Relaxed structures from a DFT study of the gas-phase silylation Cu(dmap)2 + Si2H6 → Cu(SiH3)(dmap) + SiH3OCH(CH2N(CH3)2)(CH3); dmap: 1-dimethylamino-2-propoxide

They can include metastable forms and fragments. Learned potentials proposed many of the starting structures.

A free molecule (5 C, 15 H, 1 N, 1 O and 1 Si atoms, singlet), relaxed in ωB97X-D3(BJ):
23
pbc="F F F"
C 0.398 -0.71 -2.738
H -0.363 -0.645 -3.529
H 1.183 0.032 -2.955
H 0.845 -1.717 -2.763
C -0.23 -0.429 -1.381
H -1.021 -1.181 -1.197
C 0.795 -0.493 -0.252
H 1.236 -1.509 -0.176
H 1.61 0.208 -0.494
N 0.178 -0.057 0.993
C 1.137 0.476 1.949
H 1.709 1.293 1.486
H 1.845 -0.295 2.313
H 0.598 0.89 2.816
C -0.662 -1.077 1.604
H -1.421 -1.428 0.892
H -0.072 -1.951 1.949
H -1.192 -0.647 2.466
O -0.828 0.852 -1.409
Si -1.276 1.803 -0.128
H -2.068 2.849 -0.842
H -2.218 1.183 0.843
H -0.187 2.554 0.553

The products' complex (10 C, 1 Cu, 30 H, 2 N, 2 O and 2 Si atoms, doublet), relaxed in ωB97X-D3(BJ):
47
pbc="F F F"
Cu -0.451 -0.531 -0.618
C 0.404 3.414 -1.245
H 1.078 3.963 -1.926
H 0.887 3.342 -0.256
H -0.522 3.997 -1.13
C 0.07 2.015 -1.767
H -0.387 2.148 -2.776
O -0.792 1.346 -0.914
C 1.352 1.195 -1.936
H 1.939 1.266 -1.006
H 1.982 1.559 -2.773
N 1.023 -0.231 -2.125
C 0.322 -0.465 -3.395
H 0.118 -1.539 -3.499
H -0.633 0.076 -3.398
H 0.935 -0.128 -4.252
C 2.239 -1.045 -2.07
H 2.76 -0.863 -1.121
H 1.98 -2.109 -2.133
H 2.922 -0.789 -2.902
C 0.731 1.66 3.028
H 0.93 2.352 2.195
H 1.684 1.423 3.525
H 0.078 2.166 3.757
C 0.066 0.398 2.498
H -0.086 -0.309 3.336
O 0.913 -0.23 1.524
C -1.284 0.726 1.862
H -1.17 1.585 1.189
H -1.993 0.984 2.674
N -1.829 -0.369 1.045
C -2.049 -1.58 1.841
H -1.095 -1.994 2.189
H -2.693 -1.366 2.715
H -2.538 -2.341 1.221
C -3.094 0.058 0.426
H -3.859 0.272 1.196
H -2.901 0.952 -0.18
H -3.462 -0.747 -0.226
Si -0.53 -2.877 -0.744
H 0.079 -3.595 0.428
H 0.154 -3.506 -1.926
H -1.919 -3.449 -0.807
Si 1.928 -1.443 2.007
H 3.005 -0.895 2.878
H 2.526 -2.038 0.796
H 1.178 -2.456 2.794
